Simulation summary

formula; symmetry; case; method; remark; E_a(H2O(g) dissociative adsorption, r2SCAN) [eV]
Sr-Cu-Ga compound Sr4CuGa3; Pmm2, no. 25; (001) slab; r²SCAN; on the second side of (001), with the saddle 0.67 eV below the gas; 0.00